Task: estimate the DFT-r2SCAN result for TaRhPt₂ [P4/mmm].
Answer: B_0 289 GPa

Q: What does DFT-HSE06 give for Co₃TlAl₂ [P4/mmm]?
A: The B_0 is 168 GPa.

Q: What does DFT-PBEsol give for ordered Hg₀.₅Mg₀.₅S₀.₇₅Se₀.₂₅ [Pmm2]?
A: The B_0 is 56 GPa.

Task: estimate the DFT-PBEsol result for GaTaO4 [C2/m].
Answer: B_0 189 GPa

Task: estimate the PET-OMat-S (machine-learned potential) result for Rb₂MoCl₄Br₂ [I4/mmm].
Answer: B_0 10 GPa

Q: What does PET-MAD-S 1.6 (machine-learned potential) give for MgLa₄Ga [P4/mmm]?
A: The B_0 is 29 GPa.

Task: estimate the MACE-MPA-0 (machine-learned potential) result for Fe3MgSn2 [P6/mmm].
Answer: B_0 91 GPa

Task: estimate the PET-OMat-S (machine-learned potential) result for HfZr2Zn3 [P4/mmm].
Answer: B_0 108 GPa

Q: What does MACE-MPA-0 (machine-learned potential) give for Sc₂CaSnO₆ [R3]?
A: The B_0 is 145 GPa.

Q: What does MACE-MPA-0 (machine-learned potential) give for Hf4AlPb [I422]?
A: The B_0 is 112 GPa.

Q: What does DFT-PBEsol give for Zn₆Se₅S [P31m]?
A: The B_0 is 67 GPa.

Task: estimate the DFT-HSE06 result for Nb₂PtAu [P4/mmm].
Answer: B_0 223 GPa

Task: estimate the DFT-PBEsol result for Ta₂NbPt₃Al₆ [Cmmm].
Answer: B_0 180 GPa

Task: estimate the DFT-PBEsol result for Cu₂PbSe₂Te [Imm2].
Answer: B_0 57 GPa

Task: estimate the DFT-PBEsol result for PtNiCuAl₃ [Amm2].
Answer: B_0 157 GPa

Task: estimate the HISS result for VRuCu₂ [P4/mmm].
Answer: B_0 210 GPa

Q: What does PET-MAD-S 1.6 (machine-learned potential) give for Ti₂Ru₃IrAl₂ [I-4m2]?
A: The B_0 is 199 GPa.

Task: estimate the DFT-PBEsol result for ordered Al₀.₅InGa₀.₅SSe₂ [P1].
Answer: B_0 27 GPa

Task: estimate the rev-vdW-DF2 result for BaAsSi [P-6m2].
Answer: B_0 44 GPa

Q: What does DFT-PBEsol give for NiCuAs [P4/nmm]?
A: The B_0 is 145 GPa.

Q: What does PET-OMAD-S (machine-learned potential) give for YSc₃Pt₄Sb₄ [P-43m]?
A: The B_0 is 118 GPa.

Q: What does DFT-r2SCAN give for stannite-type Cu₂HgGeTe₄?
A: The B_0 is 51 GPa.

Q: What does PET-MAD-S 1.6+D3(BJ) (machine-learned potential) give for Po₃TeCl₄ [Cm]?
A: The B_0 is 18 GPa.

Q: What does SOGGA give for HfNi₃ [Pm-3m]?
A: The B_0 is 205 GPa.

Q: What does DFT-PBEsol give for HfV₃S₆ [R-3]?
A: The B_0 is 61 GPa.

Task: estimate the PET-MAD-S 1.6 (machine-learned potential) result for TaV₅Sn₆ [Immm].
Answer: B_0 98 GPa

Q: What does DFT-PBEsol give for PbH₂CdO₂Cl₂ [P3m1]?
A: The B_0 is 44 GPa.

Q: What does DFT-PBEsol give for CaPdGe [P6₃/mmc]?
A: The B_0 is 67 GPa.

Task: estimate the DFT-PBEsol result for K₂PtCl₄ (potassium tetrachloroplatinate) [P4/mmm].
Answer: B_0 14 GPa

Q: What does vdW-DF3-opt1 give for Au₇Cu [Fm-3m]?
A: The B_0 is 164 GPa.

Q: What does DFT-PBEsol give for La₂Cu₂Sn [Immm]?
A: The B_0 is 73 GPa.

Q: What does DFT-PBEsol give for InPO₂ [R-3m]?
A: The B_0 is 130 GPa.